Simulation summary

When the reaction Si-H* + HfI4 → Si-I* + HfHI3 on Si(100)-(2×1), with one H on each dimer atom (1.18 nm² cell) is calculated with ωB97M-V//r²SCAN+rVV10 (remark: r2SCAN+rVV10 missed its lab check on barriers), the E_TS − E_IS, with the adsorbed state as initial state (IS) is 1.05 eV and the apparent activation energy relative to the separated reactants is 0.43 eV.

When HCl/a-HfO2 (coverage 7.5 nm⁻², clean starting surface) (A = 1.20 nm² per surface cell) is calculated with r²SCAN+rVV10 (remark: a rebuilt layer, which a real surface needn't reach; one patch of a glass that a learned potential made), the valence band edge of the top half of the slab, referenced to the vacuum level is -6.75 eV and the lowest unoccupied state in the upper half of the slab, referenced to the vacuum level is -3.30 eV.

We ran transition-state theory on rev-vdW-DF2//r²SCAN+rVV10 (no better than guessing on published processes) on the initial uptake of HfCl4 after the inhibitor benzotriazole (100 Pa; a full layer wherever it stays) on W(110) (bare) against a-Si3N4 terminated by NH2 at 4.3 per nm² and NH at 4.3 per nm² (partial pressure of the precursor: 10 Pa) (remark: this method missed its lab check on sticking probabilities; first steps on ideal surfaces, not a film's selectivity; one patch of a glass that a learned potential made; the slab has a lower form; this approach missed its lab check on selectivity; uptake on Si3N4 is rough; uptake on W(110) may be too high) and found that its decadic logarithm of the uptake rate ratio r(W(110))/r(Si3N4) at 150 °C is 23.4.

We ran r²SCAN on an O atom (bonded to 2 In and 1 Ga; to 3 In and 1 Ga without the defect; 2.14 Å from the defect) at an O vacancy (charge +2; the missing O was bonded to 1 Ga and 3 Zn; nearest metals Ga at 2.1 Å, Zn at 2.2 Å, Zn at 2.3 Å, Zn at 2.7 Å and Zn at 3.2 Å) in amorphous oxide with a metal composition of In:Ga:Zn = 2:1:2 (remark: such values missed their lab check; a learned potential made the glass; includes a lasting rearrangement of the glass; the sign means little, as η is near 1) and found that its oxygen-17 quadrupolar coupling C_Q is -4.50 MHz and its η_Q is 0.97.